Calculated properties

Within SCAN, Ta5Al3 (Cmmm) is found to have a density of states within about 0.4 eV of the Fermi level of 0.593 states/eV per atom.
Co substituting for Ni (site 2 of 2) in TiNi4Al5 (P4/mmm) (1 in 16) was studied in r2SCAN meta-GGA, where its density of states within about 0.4 eV of the Fermi level equals 0.511 states/eV per atom.
Within HSE06 hybrid DFT, rhombohedral Hf2InN (No. 166) is found to have a density of states within about 0.4 eV of the Fermi level of 0.309 states/eV per atom.
A phosphorus atom occupying a carbon lattice site (P(C)) in Ti2GaC MAX phase (No. 194) (substitution level 1/8) was studied in r2SCAN meta-GGA, where its density of states within about 0.4 eV of the Fermi level equals 0.389 states/eV per atom.
Within r2SCAN meta-GGA, a neutral vanadium antisite on the hafnium site (site 1 of 3) in trigonal VHf3TaS10 (No. 156) (45 atoms per supercell) is found to have a density of states within about 0.4 eV of the Fermi level of 0.337 states/eV per atom, a spin polarisation near the Fermi level of 60.11 %, a net spin moment of the cell of 5.145 μB and a largest spin moment on one atom of 1.276 μB.
Within DFT (PBEsol), hexagonal ZrGe2 (No. 180) is found to have a density of states within about 0.4 eV of the Fermi level of 0.435 states/eV per atom.
Within optPBE-vdW, monoclinic Cu8Pt3 (No. 12) is found to have a density of states within about 0.4 eV of the Fermi level of 0.356 states/eV per atom.
Y4ScSe7 (Cm) was studied in HSE12s, where its density of states within about 0.4 eV of the Fermi level equals 0.154 states/eV per atom.
monoclinic Sc9Hf6As2N10 (No. 8) (pair in the far arrangement) was studied in r²SCAN+SOC, where its density of states within about 0.4 eV of the Fermi level equals 0.312 states/eV per atom.
Within DFT (PBEsol), a palladium atom occupying a platinum lattice site (Pd(Pt)) in orthorhombic PtTe5 (No. 65) (substitution level 1/6) is found to have a density of states within about 0.4 eV of the Fermi level of 0.354 states/eV per atom.
Within r²SCAN-L, a molybdenum atom occupying an iron lattice site (Mo(Fe)) (next to 3 Co and 9 Ni) in rhombohedral Fe4Co3Ni9 (No. 166) (with 25% molybdenum) is found to have a density of states within about 0.4 eV of the Fermi level of 0.774 states/eV per atom, a spin polarisation near the Fermi level of -37.80 %, a net spin moment of the cell of 17.24 μB and a largest spin moment on one atom of 3.032 μB.
Within WC, the neutral copper vacancy (V(Cu)) in rhombohedral Mg4Rh2AuCu (No. 166) (32 atoms per supercell) is found to have a density of states within about 0.4 eV of the Fermi level of 0.371 states/eV per atom.
Within DFT-LDA, a cobalt atom occupying a nickel lattice site (Co(Ni)) in monoclinic MgLaNi2Si2 (No. 12) (substitution level 1/8) is found to have a density of states within about 0.4 eV of the Fermi level of 0.602 states/eV per atom.
rhombohedral MoCu5 (No. 155) was studied in DFT (PBEsol), where its density of states within about 0.4 eV of the Fermi level equals 0.746 states/eV per atom, its spin polarisation near the Fermi level equals 7.78 % and its largest spin moment on one atom equals 0.654 μB.
tetragonal W2IrCo (No. 123) was studied in DFT (PBEsol), where its density of states within about 0.4 eV of the Fermi level equals 0.596 states/eV per atom.
Within OFR2, monoclinic Sc3Cu2Al7 (No. 12) is found to have a density of states within about 0.4 eV of the Fermi level of 0.407 states/eV per atom.